r2SCAN+U predicts that TiYO3 (Cc, No. 9) has an enthalpy of formation of -3.54 eV/atom.
r2SCAN+U predicts that AlInNiO4 (Imma, No. 74) has an enthalpy of formation of -2.23 eV/atom.
r2SCAN meta-GGA gives InWCa3As5 (Cm, No. 8) an enthalpy of formation of -0.76 eV/atom.
r2SCAN meta-GGA predicts that AgMoSi2 (P4mm, No. 99) has an enthalpy of formation of 0.00 eV/atom.
r2SCAN meta-GGA predicts that Mn4Ni3Cu8Al (P4/mmm) has an enthalpy of formation of -0.11 eV/atom.
r2SCAN meta-GGA predicts that WYBa3As5 (P-62m, No. 189) has an enthalpy of formation of -0.98 eV/atom.
r2SCAN meta-GGA gives Mn3Zn2Ge5 (Amm2) an enthalpy of formation of -0.05 eV/atom.
r2SCAN+U+rVV10 gives HfV2O5 (Cmcm) an enthalpy of formation of -2.98 eV/atom.
r2SCAN+rVV10 gives PdP2S4 (P2_1/c, No. 14) (treated as non-magnetic) an enthalpy of formation of -0.22 eV/atom.
r2SCAN meta-GGA predicts that Sn5CoLi2 (C2, No. 5) has an enthalpy of formation of -0.02 eV/atom.
r2SCAN meta-GGA predicts that Cu3Mo (P3, No. 143) has an enthalpy of formation of 0.04 eV/atom.
r2SCAN meta-GGA gives VCo3Ni4 (I4/mmm) an enthalpy of formation of -0.03 eV/atom.